{"compound": "Sr-doped polar orthorhombic HfO2 (Pca2₁) with Sr on 6.25% of cation sites and charge-compensating vacancies on 3.12% of O sites", "system": "clamped to the polar phase's (001) plane at -2% biaxial strain, in its own lowest orientation, one quasi-random Hf30Sr2O62 cell", "method": "DFT-PBEsol", "remark": "not checked against measurements", "ΔE relative to the polar Pca2_1 film [meV per formula unit]": -23.0}
{"compound": "Sc-doped m-ZrO2 (P21/c), 12.5 cat% Sc, with 3.12% compensating O vacancies", "system": "clamped to the polar phase's (001) plane at +2% biaxial strain, in its own lowest orientation, one quasi-random Zr28Sc4O62 cell", "method": "DFT (LDA)", "remark": "not checked against measurements; the polar phase is strongly distorted", "ΔE relative to the polar Pca2_1 film [meV per formula unit]": -60.1}
{"compound": "Sr-doped m-Hf0.5Zr0.5O2 (P21/c), 6.25 cat% Sr, with 3.12% compensating O vacancies", "system": "clamped to the polar phase's (001) plane at 0% biaxial strain, in its own lowest orientation, one quasi-random Hf15Zr15Sr2O62 cell", "method": "DFT (LDA)", "remark": "not checked against measurements", "ΔE relative to the polar Pca2_1 film [meV per formula unit]": -14.3}
{"compound": "antipolar orthorhombic (Pbca) Hf0.5Zr0.5O2 doped with 6.25 cat.% Ca, charge-compensated by oxygen vacancies on 3.12% of the O sites", "system": "clamped to the polar phase's (001) plane at +2% biaxial strain, in its own lowest orientation, one quasi-random Hf15Zr15Ca2O62 cell", "method": "DFT-r2SCAN", "remark": "not checked against measurements", "ΔE relative to the polar Pca2_1 film [meV per formula unit]": -28.3}
{"compound": "antipolar orthorhombic (Pbca) Hf0.5Zr0.5O2 doped with 3.12 cat.% Ba, charge-compensated by oxygen vacancies on 1.56% of the O sites", "system": "clamped to the polar phase's (001) plane at +1% biaxial strain, in its own lowest orientation, one quasi-random Zr16Hf15BaO63 cell", "method": "r2SCAN+rVV10", "remark": "not checked against measurements", "ΔE relative to the polar Pca2_1 film [meV per formula unit]": -22.1}
{"compound": "tetragonal P42/nmc ZrO2 with Ga substituting 6.25% of the cation sites and charge-compensating vacancies on 1.56% of the O sites", "system": "clamped to the polar phase's (001) plane at +1% biaxial strain, in its own lowest orientation, one quasi-random Zr30Ga2O63 cell", "method": "DFT-r2SCAN", "remark": "the same calculation in r2SCAN+rVV10 missed its lab check; the tetragonal cell has distorted in this method", "ΔE relative to the polar Pca2_1 film [meV per formula unit]": -21.5}
{"compound": "antipolar orthorhombic (Pbca) HfO2 doped with 6.25 cat.% La, charge-compensated by oxygen vacancies on 1.56% of the O sites", "system": "clamped to the polar phase's (001) plane at -1% biaxial strain, in its own lowest orientation, one quasi-random Hf30La2O63 cell", "method": "DFT-r2SCAN", "remark": "not checked against measurements", "ΔE relative to the polar Pca2_1 film [meV per formula unit]": -13.3}
{"compound": "antipolar orthorhombic (Pbca) HfO2 with La on 6.25% of the cation sites and Ta on 6.25% of the cation sites", "system": "clamped to the polar phase's (001) plane at +2% biaxial strain, in its own lowest orientation, one quasi-random Hf28La2Ta2O64 cell", "method": "DFT-r2SCAN", "remark": "not checked against measurements", "ΔE relative to the polar Pca2_1 film [meV per formula unit]": -11.9}
{"compound": "antipolar orthorhombic (Pbca) ZrO2 doped with 12.5 cat.% La, charge-compensated by oxygen vacancies on 3.12% of the O sites", "system": "clamped to the polar phase's (111) plane at 0% biaxial strain, in its own lowest orientation, one quasi-random Zr28La4O62 cell", "method": "DFT-PBEsol", "remark": "not checked against measurements; the polar phase is strongly distorted", "ΔE relative to the polar Pca2_1 film [meV per formula unit]": 3.2}
{"compound": "La-doped polar orthorhombic HfO2 (Pca2₁) with La on 12.5% of cation sites and charge-compensating vacancies on 3.12% of O sites", "system": "clamped to the polar phase's (111) plane at 0% biaxial strain, in its own lowest orientation, one quasi-random Hf28La4O62 cell", "method": "DFT-r2SCAN", "remark": "not checked against measurements", "ΔE relative to the polar Pca2_1 film [meV per formula unit]": 0.3}